With perturbation theory (r2SCAN), we obtain for Li2SiS3 (space group Cmc21) an AMSET input high-frequency relative permittivity of 4.1.